r2SCAN+U+rVV10 run on NaCu2O4 (I41/a) finished: mass density = 4.65 g/cm^3, electronic density of states at the Fermi level N(EF) = 0.376 per eV per atom
DFT (r2SCAN) run on KSr₇V₄O₁₆TeBr (P1) finished: ΔEf = -2.9 eV/atom
DFT (r2SCAN) run on Pb2CdS2F2 (P42/nmc) finished: atomic volume = 21 A^3/atom
derived from HSE06, and from the study of self-trapping (r2SCAN, with the carrier's self-interaction removed), with any spin-orbit correction run on K3ReO5 (P3121) finished: theoretical bandgap with any SOC correction, minus the depth of the hole polaron level = 1.20 eV